Computed values

We ran OFR2 on Cr3PtN (P-4m2) and found that its magnetic moment per atom is 0.00 Bohr magnetons per atom.
We ran CHGNet 0.3.0 (machine-learned potential) on NiIn2AlO6 (R3) and found that its compression modulus is 112 GPa.
We ran WC on Ca2AgSbS4 (Cmmm) (remark: doubtful: it includes the strain energy of another functional's geometry) and found that its energy relative to the ordered P2/m structure is -79.80 meV per atom.
We ran r2SCAN on Sr2Zn3Cd5 (P-4m2) (on the lattice of Sr2Zn3Al5) and found that its mean nearest-neighbour distance is 2.733 Å and its first-shell ⟨d⟩ at the Cd site is 2.718 Å.
We ran LDA on TiNbPt3Al3 (Pmm2) and found that its near-Fermi-level density of states (DOS, window half-width ≈ 0.2 eV) is 0.633 states/eV per atom.
We ran rVV10 on C12H8N2Te4 (P-1) (-1% biaxial strain in the (001) plane) and found that its V/N is 13.0 Å^3/atom.
When beta-MnB ((010) in-plane biaxial strain of +0.75%) is calculated with r2SCAN, the magnetic moment per atom is 1.05 Bohr magnetons per atom. Measurements on unstrained MnB (Pnma) find a saturation moment per atom of 0.96 μB.
We ran r2SCAN on Mn3Zn11 (Immm) ((001) in-plane biaxial strain of -1%) (remark: doubtful) and found that its ΔE vs. the undeformed cell is 1.890 meV per atom and its avg. in-plane stress (+ = tension) is -2.035 GPa.